monoclinic Ca3Ga5 [P21/m], substitutional Ge impurity at the Ga site (GeGa) (site 1 of 3), 1 of 20 replaced; PBEsol; substitution energy: -0.34 eV
monoclinic La2YIn3Te6(010) surface [C2/m], 13.3 Å slab; PET-OMat-S (machine-learned potential); surface energy: 0.41 J/m2
monoclinic ordered TaWS0.5Se3.5 [Pm]; HSE06; density of states within about 0.4 eV of the Fermi level: 0.342 states/eV per atom
Ruddlesden-Popper Rb3Cd2Cl7(100) surface, 7.8 Å slab; HSE06; surface energy: 0.15 J/m2
Sr5Ca2 [C2/m], Ba substituting for Ca, 1 in 8; PET-OMat-S (machine-learned potential); substitution energy: 0.01 eV
monoclinic InSbSe [Pm]; HSE06+D3; hole mass (harmonic mean over directions): 0.927 m_e
tetragonal MgHfBi(100) surface [P4/nmm], 6.5 Å slab; PBEsol; surface energy: 1.19 J/m2
hexagonal CaRu6P4 [P-6m2], substitutional O impurity at the P site (OP) (9-fold site), 1 of 12 replaced; HSE06; substitution energy: 5.34 eV